Calculated properties

LDA run on Cd2STe (P3m1), +3% biaxial strain in the (0001) plane, other dimensions held finished: energy relative to the unstrained structure = 17.52 meV atom⁻¹, ⟨σ_∥⟩ (tension positive) = 3.041 GPa
PBE run on tetragonal AuGaO2 (P4mm, #99) (remark: doubtful: it includes the strain energy of another functional's geometry) finished: formation enthalpy = -0.40 eV/atom
WC run on monoclinic Pt4SiGe3 (Pm, #6) finished: DOS near E_F (about ±0.2 eV) = 0.249 states/eV per atom
LDA run on monoclinic Ge2ZnO3 (C2/m, #12) finished: volume = 13.2 Å³/atom